[r2SCAN+rVV10] KCa2NpBr8 [P2/m]: energy above hull = 65 meV/atom, cohesive energy = 3.92 eV/atom, density = 3.99 g/cm³
[r²SCAN] orthorhombic CaIrGa3Al intermetallic [Pmma]: mean Bader charge (Ca) = 1.36 e, mean Bader charge (Ir) = -2.26 e, mean Bader charge (Ga) = -0.05 e, mean Bader charge (Al) = 1.06 e
[r²SCAN] Y2Co14Ga3 [R3m]: electrons per atom (filled shells, Ga 4p) = 2.7, band centre from the Fermi level (filled shells, Ga 4p) = -3.57 eV
[r²SCAN] NiPd5Au2 [Pbam]: volume = 15.2 Å³ per atom
[r²SCAN] orthorhombic La4CoNi3 intermetallic [Pmm2]: field gradient Vzz (Co) = 5.43 ×10²¹ V/m², field gradient's asymmetry (Co) = 0.22, quadrupole coupling size (Co) = 55.1 MHz, highest NQR line (Co) = 11.8 MHz
[r2SCAN+rVV10] monoclinic rubidium thallium niobium bromide RbTlNbBr6 [C2/c]: sizes of spin moments (with spin-orbit coupling, Nb) = 0.70 μB, net spin moment (with spin-orbit coupling) = 1.00 μB per formula unit
[r2SCAN+U] tetragonal Sr2CuAtO6 [I4/m]: states at the Fermi level per eV per atom of its element (Sr 4d) = 0.001, states at the Fermi level per eV per atom of its element (Cu 3d) = 0.018, states at the Fermi level per eV per atom of its element (At 6p) = 0.002, states at the Fermi level per eV per atom of its element (O 2p) = 0.034
[r²SCAN] C11b Hf2Cu: absorption of a small sphere in water (400 to 700 nm) = 12 μm²/μm³, absorption of a small sphere in water (700 to 1350 nm) = 5.2 μm²/μm³